Computed values

r2SCAN meta-GGA gives a Re-for-Zn substitution (Re_Zn) in ordered ZnSe0.25S0.75 (P-43m, no. 215) (an ordered alloy) (remark: this charge state isn't settled) a rhenium Bader net charge at a total defect charge of 0 of 0.87 e.